Calculated properties

IGZO in P2/m, #10, N in an interstitial position, Ga and Zn ordered in rows, charge +2, spin 1/2, about Cs symmetry, nucleus: In with 6 O at 2.10 to 2.39 Å, 3.07 Å from the atom with the most spin, mean of 2 alike
functional: r2SCAN on HSE06 geometries
remark: the sign means little, as η is near 1
quadrupole coupling eQVzz/h of ¹¹⁵In: 186 MHz

gas-phase reaction Ir(C5Me5)(CO)2 + H2 → IrH(CO)2 + C5Me5H
functional: PBE0-D3(BJ)
remark: not checked against measurements; the saddle lies below the separated products; oxidative addition wasn't searched
activation enthalpy at 298 K (one step, from separated reactants): 145.3 kJ/mol
activation entropy at 298 K and 1 bar (one step, from separated reactants): -107 J/(mol K)

monoclinic HfO2 in P21/c, Mo on Hf's site, net spin 2 μB at charge 0 and 3 μB at charge -1
functional: DD-r2SCAN
remark: such barriers missed their lab check, and real ones can be far lower
classical capture barrier from the configuration-coordinate curves (electron capture at charge 0): 0.14 eV
Marcus capture barrier (electron capture at charge 0): 0.14 eV

amorphous HfO2 capacitor with TiN(001) electrodes, O atom (bonded to 2 Hf at 2.00 Å and 1 Ti at 2.04 Å; 2.9 Å from the defect's centre; 2.0 Å into the amorphous HfO2 from the electrode's outer plane) at O on N's site (in the electrode's outer plane) in a stack
functional: LAK ΔSCF on r2SCAN geometries
remark: atoms' shifts narrowly missed their lab check; one small model of the interface; the stack has a lower, rebuilt form; the oxide's binding energies are probably too high
core-level O 1s binding energy (from the Fermi level, calibrated to one measured line): 531.02 eV

monoclinic gallium oxide, C in an interstitial position, net spin 1 μB at charge -1 and 0 μB at charge -2
functional: DD-r2SCAN + one-dimensional multiphonon theory with HSE06 coupling
remark: depends on where the coupling is taken; such values missed their lab check badly, and real capture can be far faster
direct multiphonon capture cross-section at 300 K (electron capture at charge -1): 6.7e-21 cm²

OH-terminated amorphous SiO2 (4.1 OH nm⁻²), band of the torsion of OH bonded to Si (2 modes per cell) at the reacting site before the step O-H* + O-MoCl4* → (O)2MoCl3* + HCl (earlier: MoCl5 binds at O-H and loses Cl as HCl), 1.5 nm² cell
functional: rev-vdW-DF2
remark: not checked against measurements; one small patch, and a learned potential made the glass
infrared intensity (per cell, field normal to the surface): 9.7 km/mol

H2O(ads) on O-precovered Mo(110) with an O areal density of 15.2 × 10^14 cm⁻², 1.12 nm² cell
functional: rev-vdW-DF2
remark: the surface itself rearranges
shortest bond from adsorbate O to surface Mo: 2.25 Å
O-H bond length within the adsorbate: 0.98 Å

a free-standing (0001) film of 4 cation layers cut from wurtzite (P63mc) AlN, 2×2 cell, with 3 × (OH⁻ added on the positive face and H⁺ added on the negative face) per 33 Å² cell
functional: PBEsol on r2SCAN+rVV10 geometries
remark: not checked against measurements
surface energy (mean of both faces, relative to the crystal and free H2O at 0 K): -0.14 J/m²
energy relative to the bulk wurtzite (P63mc) phase and free H2O at 0 K: -35.8 meV per cation

gaseous IrHF5
functional: ωB97M-V//ωB97X-D3(BJ)
ground-state spin multiplicity: 4

gaseous PhCHO, name: benzaldehyde
functional: B2GP-PLYP-D3(BJ)//ωB97X-D3(BJ)
vertical ionization energy: 9.71 eV
adiabatic ionization energy: 9.46 eV
adiabatic electron affinity: 0.27 eV

interstitial O in a non-crystalline In-Ga-Zn mixed oxide (In:Ga:Zn = 1:4:1 by moles of metal), at a site where it rests at charge 0 as a peroxide ion, with O bonded to Ga at 1.92 Å, Ga at 1.95 Å, and O bonded to Zn at 2.07 Å, In at 2.25 Å
functional: HISS
remark: a learned potential made the glass; not checked against measurements, and a related check on crystals missed; one site in one model
transition level below conduction band (0/-2): 1.82 eV
transition level above valence band (0/-2): 2.37 eV

Cl-atom loss on electron ionization of gaseous PCl2 (products: PCl⁺ + Cl + 2 e⁻)
functional: CCSD(T)//ωB97X-D3(BJ)
remark: not checked against measurements
thermochemical threshold energy at 0 K: 12.40 eV

amorphous ZrO2 between TiN(001) electrodes with 5.2 more O per nm², O atom (bonded to 3 Zr at 2.08 to 2.22 Å; 4.0 Å into the amorphous ZrO2 from the electrode's outer plane) in a stack
functional: LAK ΔSCF on r2SCAN geometries
remark: atoms' shifts narrowly missed their lab check; one small model of the interface; the shift's zero is unsure by a few tenths of an eV
core-level O 1s binding-energy shift (relative to the mean line 3 to 5.5 Å from the metal in the amorphous ZrO2): -0.29 eV

RhAl(110) surface, CsCl prototype, beneath a thin TaN film quenched from the melt, layer of 44 atoms per nm², mean of 2 samples, 100 Å² surface cell
functional: r2SCAN + Boltzmann transport
remark: this method missed its lab check on pure metals; a learned potential made the layer; a wider cell would probably scatter more
diffuseness 1 - p of electron scattering (share of drift momentum lost, 0 if specular): 0.526
added resistivity times thickness per surface of a thick film (averaged over current directions): 14.88 μΩ cm nm
added resistivity times thickness per surface of a thick film (current along [001]): 17.98 μΩ cm nm
added resistivity times thickness per surface of a thick film (current along [1-10]): 11.83 μΩ cm nm

amorphous In-Ga-Zn oxide (In:Ga:Zn = 3:1:2), Ga atom (bonded to 4 O; 3.91 Å from the defect) at an O vacancy holding two H (charge 0; as two H on metals; the missing O was bonded to 4 In; nearest metals In at 1.9 Å, In at 2.2 Å, In at 2.4 Å, In at 2.4 Å and Ga at 3.4 Å)
functional: LAK on r2SCAN geometries
remark: such values missed their lab check; a learned potential made the glass
quadrupole coupling C_Q of ⁷¹Ga: 20.2 MHz

Ru(C2H4)Cl(CO)3(ads) → RuCl(CO)3(ads) + C2H4(ads) on Ru(0001)
functional: harmonic transition-state theory on RPBE//rev-vdW-DF2
remark: only an estimate, as no saddle converged
log10 of the backward rate constant in s⁻¹ (300 °C, per site at unit coverages): 5.0

Fe + Sr system (two neutral atoms in free space), lowest electronic state found, head-on collision, by centre-of-mass energy
functional: scalar-relativistic ωB97M-V
remark: not checked against measurements
distance of closest approach (at 1000 eV): 0.583 Å
distance of closest approach (at 3000 eV): 0.4034 Å

a shorted capacitor of polar (Pca21) Hf0.5Zr0.5O2 (001) between Si-ended CoSi2(001) electrodes, 4 cation planes thick, ordered alloy, fluorite-type CoSi2 strained to fit the film, abrupt single-domain model, polarization counted from cubic fluorite, planes counted from the interface that the polarization points away from
functional: r2SCAN+rVV10
remark: not checked against measurements; the electrode is strained by up to 5.1%
out-of-plane polar cation-anion offset in cation plane 2: 0.29 Å
out-of-plane polar cation-anion offset in cation plane 3: 0.28 Å

Si on Ga's site in free-standing monolayer GaSe
functional: rev-vdW-DF2
remark: a carrier spreads over the cell; one charge is never the lowest in HSE06 (negative U); its spin or shape changed in this method; such values missed their lab check
transition level above valence band (+1/0): 1.46 eV
transition level below conduction band (+1/0): 0.40 eV
transition level relative to the vacuum level (+1/0): -4.56 eV
transition level above valence band (0/-1): 1.89 eV
transition level below conduction band (0/-1): -0.03 eV
transition level relative to the vacuum level (0/-1): -4.13 eV

InGaZnO4:Zr (R3m, 25% substitution on the Zn site, [Zr] = 3.1×10²¹ cm⁻³), crystal with Ga and Zn in separate layers, periodic array of neutral dopants, at the undoped r2SCAN lattice, no spin-orbit coupling
functional: r²SCAN
remark: not checked against measurements
theoretical band gap of the undoped host: 1.748 eV

4H-silicon carbide, migration of the F interstitial, path: the lowest for long-range travel within one plane, charge -1
functional: HSE06
remark: a rival form or path lies close; not checked against measurements
lowest principal value of the saddle's elastic dipole less the ground state's orientation average (positive if it expands the crystal): -2.7 eV
middle principal value of the saddle's elastic dipole less the ground state's orientation average (positive if it expands the crystal): -1.3 eV
highest principal value of the saddle's elastic dipole less the ground state's orientation average (positive if it expands the crystal): 25.4 eV

Al-doped t-HfO2 (P42/nmc) with 6.25% cation substitution, 1.56% charge-compensating and 3.12% uncompensated O vacancies per O site, stress-free, one quasi-random Hf30Al2O61 cell
functional: r²SCAN
remark: the same calculation in r2SCAN+rVV10 missed its lab check; the tetragonal cell is distorted, and is tetragonal only on average
mean static permittivity (at fixed strain): 26.8
lowest principal static permittivity (at fixed strain): 20.7
middle principal static permittivity (at fixed strain): 28.7
highest principal static permittivity (at fixed strain): 31.0

vacuum-separated ZrO2 (-101) slab containing 8 cation layers and constructed from the monoclinic structure (space group P21/c), at +3% biaxial strain, bare
functional: r2SCAN+rVV10
remark: not checked against measurements
surface energy (mean of both faces, relative to the equally strained crystal): 1.48 J/m²
energy relative to the bulk monoclinic (P21/c) phase without strain: 503.1 meV per cation
energy of the equally strained crystal that it was cut from relative to the bulk monoclinic (P21/c) phase without strain: 69.5 meV per cation
magnitude of the difference between its faces' vacuum levels: 0.00 eV

TaSi2 in P6222, Ti on Ta's site at the stacking fault on (0001), with a shift of 1/6[2-1-10]
functional: RPBE on r2SCAN geometries
remark: not checked against measurements
segregation energy (on the site nearest the fault plane, negative if bound): 0.175 eV
segregation energy (on the lowest site near the fault, negative if bound): 0.044 eV

cleavage of the S(O)H–H bond in gas-phase S(O)H2
functional: PBE0-D3(BJ)//ωB97X-D3(BJ)
remark: not checked against measurements
bond dissociation energy at 0 K: 2.30 eV

Si in Fd-3m, ordered alloy with Ti on 1 of 16 Si sites, neutral Si15Ti cell of symmetry F-43m, in shear on (111) along [11-2], other stresses relaxed
functional: GGA-PBEsol
remark: not checked against measurements; the structure may change to another form before the highest stress; the pure host may fail in another way; the functionals may not fail in the same way; earlier instabilities weren't tested
change in the ideal shear strength from the pure host's: -51.7 %

rocksalt-structured GaN with substitutional Si (12.5% of cation sites) and charge-compensating cation vacancies (4.17% of cation sites), stress-free, one quasi-random Ga40Si6N48 cell
functional: r2SCAN+rVV10
effective coordination number of Ga: 5.7
mean bond length of Ga: 2.087 Å
effective coordination number of Si: 5.6
mean bond length of Si: 1.918 Å
effective coordination number of N: 5.4
mean bond length of N: 2.056 Å

antimony-doped o-Hf0.5Zr0.5O2 (Pbcn), dopant content 6.25% of cation sites, compensating oxygen-vacancy content 1.56% of oxygen sites, stress-free, one quasi-random Hf15Zr15Sb2O63 cell
functional: r²SCAN
remark: not checked against measurements
energy relative to the polar Pca21 phase: 52.5 meV per formula unit

single Ru adatom on a free-standing pristine 1H-MoTe2 monolayer
functional: rev-vdW-DF2 on r2SCAN+rVV10 geometries
remark: the same calculation in r2SCAN+rVV10 missed its lab check
binding energy (at its deepest site, against the free atom, positive if bound): 4.81 eV
energy relative to the free atom (at the transition state for passing through): -2.50 eV

5-fold site of α-AlF3(01-12), reaction Al* + F* + Ga(NMe2)3(g) → Al(NMe2)* + GaF(NMe2)2(g) at a top Al atom (originally bonded to 5 F), 1.92 nm² cell
functional: RPBE//r2SCAN+rVV10
remark: not checked against measurements; a state may be metastable
reaction energy of the ligand's uptake: 0.94 eV

SnH⁺ formation from gaseous SnHBr⁺ by neutral loss of Br
functional: ωB97M-V//ωB97X-D3(BJ)
remark: not checked against measurements
dissociation energy at 0 K: 1.57 eV

Al in place of Hf paired with a vacancy of O at the 180° domain wall on (010) in polar orthorhombic (Pca21) HfO2, with the tetragonal pattern reversed and the polar layers in register, which is locally Pbca, charge +1, defect at (0, 0, 0) and (0.25, -0.25, 0.25) of the non-polar parent's cell, 3-fold O site, one defect per 53 Å² of wall
functional: LDA on r2SCAN+rVV10 geometries
remark: not checked against measurements; uncorrected for its images' field, which can attract the wall
binding energy to the wall (positive if they attract): -0.002 eV
size of its energy difference between the two domains: 0.002 eV